Computed values

We ran r2SCAN+rVV10 on monoclinic C₁₀H₁₆O₂ (#4) and found that its energy separation ΔE to the next valence band is 0.00 eV. We ran DFT (r2SCAN) on monoclinic NaSr₄Sb₃O₁₂ (#14) and found that its energy separation ΔE to the next valence band is 0.00 eV. When triclinic Hg₂CdO₂(SO₄) (#2) is calculated with DFT (r2SCAN), the energy separation ΔE to the next valence band is 0.41 eV. When trigonal GaSnAsO₆ (#163) is calculated with DFT (r2SCAN), the energy separation ΔE to the next valence band is 0.00 eV. We ran r2SCAN+rVV10 on monoclinic dipotassium hexabromoplatinate (#12) and found that its energy separation ΔE to the next valence band is 0.01 eV. When orthorhombic LiCuThSe₃ (#63) is calculated with DFT (r2SCAN), the energy separation ΔE to the next valence band is 0.00 eV. We ran DFT (r2SCAN) on tetragonal BiAlO₃ (#140) and found that its energy separation ΔE to the next valence band is 0.25 eV. We ran DFT (r2SCAN) on orthorhombic gallium(III) fluoride (#62) and found that its energy separation ΔE to the next valence band is 0.00 eV. We ran DFT (r2SCAN) on hexagonal AcHSe (#194) and found that its energy separation ΔE to the next valence band is 0.00 eV. When orthorhombic Cs₂SnO₂ (#19) is calculated with r2SCAN+rVV10, the energy separation ΔE to the next valence band is 0.13 eV. We ran r2SCAN+rVV10 on monoclinic Pb₂PdCl₆ (#14) and found that its energy separation ΔE to the next valence band is 0.18 eV. We ran DFT (r2SCAN) on Fr2BaNb2O7 (C2/m) and found that its energy separation ΔE to the next valence band is 0.00 eV.